a suspended 5-cation-layer-thick membrane cut parallel to the (110) plane of polar orthorhombic HfO2 (Pmn2_1) (clean surfaces, biaxial strain ε = -3%, indices of the 3.4 × 5.1 × 3.8 Å bulk cell) was studied in one-shot HSE06 on r²SCAN+rVV10 orbitals and geometries (remark: not checked against measurements; the k-mesh can miss a band edge), where its χ (bulk CBM, two-surface average) equals 2.30 eV.
Within one-shot HSE06 on r²SCAN+rVV10 orbitals and geometries, a free-standing (001) film of 6 cation layers cut from polar orthorhombic (Pca21) Hf0.5Zr0.5O2 (polar axis c, Hf and Zr in alternate planes, with 1 × (OH⁻ added on the positive face and H⁺ added on the negative face) per 26 Å² cell) (remark: not checked against measurements; sensitive to the arrangement of H; the k-mesh can miss a band edge) is found to have an E_ea relative to the bulk conduction-band edge (positively polarised face) of 1.77 eV and an electron affinity of the P− face measured from the bulk E_C of 1.63 eV.